Simulation summary

formula & system & functional & remark & result \\
\hline
low-density a-InGaZnO$_4$ (ρ = 4.75 g/cm³) & Zn atom (bonded to 3 O; 3.89 Å from the defect) at an O vacancy (charge 0; the missing O was bonded to 2 Ga and 1 Zn; nearest metals Ga at 2.1 Å, Ga at 2.4 Å, Zn at 2.6 Å, In at 3.6 Å and In at 3.6 Å) & LAK on r²SCAN geometries & such values missed their lab check; a learned potential made the glass & ⁶⁷Zn quadrupolar coupling constant C_Q 49.6 MHz \\
AlCl3 on hydroxylated w-ZnO(0001) with 5.6 bridge-bonded OH per nm² & non-dissociative adsorption, θ = 0.92 nm⁻² & RPBE-D3//r²SCAN+rVV10 & not checked against measurements; partly dissociated, with a bond stretched by over 18%; the slab has an unscreened polarization field; counts from the monomer, though the vapour can be largely dimers; at best metastable, as a reacted form is lower in r2SCAN+rVV10; a bond of the surface opens & E$_{slab}$+ads − E$_{slab}$ − E$_{ads}$,free -3.50 eV \\
S at a Σ = 13 (431)[$\bar{1}$11] symmetric tilt GB in face-centred cubic Cu & 1 solute atom per 0.98 nm² & RPBE & the same calculation in r2SCAN missed its lab check & E$_{seg}$,min (from a bulk Cu substitutional site, negative if bound) -0.93 eV \\
the reaction SiHI3* → SiI3* + H* on Co/Si-terminated CoSi(100) & - & r²SCAN+rVV10//rev-vdW-DF2 & not checked against measurements; an adsorbate has partly split; the slab's lower magnetic state isn't used & ΔE$_r$ (each adsorbed species calculated separately) 0.00 eV \\
beta-Si$_3$N$_4$ & point defect V$_{N}$, N site with 3 Si ligands, mean bond length 1.74 Å, net spin moment 0 μB when the charge is -1 and 1 μB when it is -2, metastable geometry at charge -2 & DD-r²SCAN & such values missed their lab check & energy released on relaxing charge state -1 from the equilibrium geometry of charge state -2 to its own 0.94 eV; S$_{HR}$ in charge state -1, from the geometry of charge state -2 14; ħω_eff, charge state q = -1, along the -1/-2 configuration coordinate 60 meV; energy released on relaxing charge state -2 from the equilibrium geometry of charge state -1 to its own 0.84 eV; S$_{HR}$ in charge state -2, from the geometry of charge state -1 13; ħω_eff, charge state q = -2, along the -1/-2 configuration coordinate 57 meV \\
reaction 5 Al(C2H5)3(g) + TaI5(g) → Ta(s) + 5 Al(C2H5)2I(g) + 5/2 C2H4(g) + 5/2 C2H6(g) & - & CCSD(T) with measured sublimation enthalpies & - & 298 K reaction enthalpy -2.50 eV \\
neutral F atom interacting with a neutral Sc atom in vacuum & zero of energy at infinitely separated atoms, lowest electronic state obtained & scalar-relativistic PBE0 & not checked against measurements & two-body interaction energy at 0.125 Å separation 9522.8 eV; two-body interaction energy at 0.15 Å separation 6975.0 eV; two-body interaction energy at 0.2 Å separation 4043.4 eV; two-body interaction energy at 0.25 Å separation 2522.0 eV; two-body interaction energy at 0.3 Å separation 1676.9 eV; two-body interaction energy at 0.35 Å separation 1178.9 eV \\
dissociation of BOC(CH$_3$)(CHC(CH$_3$)(O))* into acac* and B* on Mo(321) & acac: acetylacetonate & optB88-vdW//rev-vdW-DF2 & the same calculation in rev-vdW-DF2 missed its lab check & activation energy from the adsorbed reactant 0.59 eV \\
wurtzite GaN with Ca on 4.17% of the cation sites and Si on 4.17% of the cation sites & stress-free, one quasi-random Ga44Ca2Si2N48 cell & r²SCAN+rVV10 & - & mean basal-plane Born effective charge of N (⊥ c) -2.64 e; mean transverse (Born) effective charge Z*$_T$ of N for displacement and polarization along c -2.77 e \\
gaseous TaEtCl2⁻ & doublet, anion of: dichloro(ethyl)tantalum & ωB97X-D3(BJ) & a ground state's spin is unsure & minimum Cl atomic spin population (Hirshfeld) 0.01; maximum Hirshfeld spin population on a single Cl atom 0.04 \\
amorphous SiO2 with 4.1 OH per nm² & tetrakis(dimethylamido)titanium adsorbed, 1.45 nm² cell & transition-state theory on HSE06-D3(BJ)//r²SCAN+rVV10 & not checked against measurements; one patch of a glass that a learned potential made; the slab has a lower form & Arrhenius activation energy for molecular desorption (250 °C) 1.20 eV; log10 of the rate constant for non-dissociative desorption in s⁻¹ at 150 °C 6.0; log10 of the rate constant for non-dissociative desorption in s⁻¹ at 250 °C 8.8; log10 of the rate constant for non-dissociative desorption in s⁻¹ at 350 °C 10.6; log10 of the rate constant for non-dissociative desorption in s⁻¹ at 450 °C 11.9 \\
gas-phase reaction BiH2(vinyl) → BiH3 + C2H2 & - & transition-state theory on r²SCAN-D4//ωB97M-V & not checked against measurements; a lower saddle may have been missed & log10 k∞ (s⁻¹) at 200 °C -15.3; log10 k∞ (s⁻¹) at 300 °C -10.1; log10 k∞ (s⁻¹) at 400 °C -6.5 \\
Ga dangling bond (backed by three As) with added F near the interface of Al2O3 on In0.5Ga0.5As(110) & In$_{0.5}$Ga$_{0.5}$As side, 1.1 Å from interface 1, i.e. the upper (110) face of In$_{0.5}$Ga$_{0.5}$As meeting Al$_2$O$_3$ & HSE06 & one site in one model; the site was built around H, so may be tight; a lower structure may be missing; the passivant also bonds to other atoms; not checked against measurements & binding energy (positive if bound) relative to interstitial F 8.0 Å into the In0.5Ga0.5As (Fermi level at the VBM of In0.5Ga0.5As) 2.20 eV; binding energy (positive if bound) relative to interstitial F 8.0 Å into the In0.5Ga0.5As (Fermi level at mid-gap of In0.5Ga0.5As) 2.20 eV; binding energy (positive if bound) relative to interstitial F 8.0 Å into the In0.5Ga0.5As (Fermi level at the CBM of In0.5Ga0.5As) 2.20 eV \\
Si-Si bond breaking by aqueous HF in the presence of acetic acid for silicon modeled as a Si(SiH$_3$)F$_2$-SiH$_3$ cluster & 3 extra explicit H2O, [preassociated etchant] = 1 M, associative mechanism & ωB97M-V/C-PCM//B3LYP-D4 & this method missed its lab check; in ωB97M-V/SMD it lies below a neighboring minimum, so is no barrier from that side & Gibbs free energy of TS3 (2 H transfers) relative to the separated reactants at 25 °C 80.8 kJ/mol \\
the Σ11 (77-1)/(-5-57)[1-10] asymmetric tilt grain boundary in rock-salt MgO & - & r²SCAN & - & site-to-nucleus distance of the largest interstitial site 2.21 angstrom \\
gaseous GeMeBr2 & name: dibromo(methyl)germanium & binary-encounter-Bethe (BEB) theory on Hartree-Fock orbitals with an ωB97M-V threshold & not checked against measurements & 10 eV total electron ionisation (EI) cross-section 0.197 Å²; 12 eV total electron ionisation (EI) cross-section 0.737 Å²; 15 eV total electron ionisation (EI) cross-section 2.86 Å²; 20 eV total electron ionisation (EI) cross-section 6.38 Å²; 30 eV total electron ionisation (EI) cross-section 10.8 Å²; 50 eV total electron ionisation (EI) cross-section 13.8 Å² \\